First-principles data

pre-reactive complex for the protonolysis reaction Al(C2H5)2Cl + HCl → Al(C2H5)Cl2 + C2H6 in the gas phase, singlet state / ωB97X-D3(BJ) / H–C distance (bond formed in the reaction) 3.90 Å / bond order (Mayer) of the H–C bond formed on going from reactants to products 0.00